Computed values

- tetragonal Al3 Ru2 (I4/mmm, No. 139), dissolved Y, rich limits set by the pure elements or spontaneous vacancies, ignoring other compounds: RPBE on r²SCAN geometries (remark: the same calculation in r2SCAN missed its lab check; this route is in doubt) activation energy for Ru-vacancy-mediated diffusion at equilibrium under Ru-rich conditions, referenced to the most stable site 6.88 eV, Q (V_Al mechanism, equilibrium, Ru-rich, from the most stable site) 3.01 eV, Q (V_Ru mechanism, equilibrium, Al-rich, from the most stable site) 2.89 eV, activation energy for Al-vacancy-mediated diffusion at equilibrium under Al-rich conditions, referenced to the most stable site 4.63 eV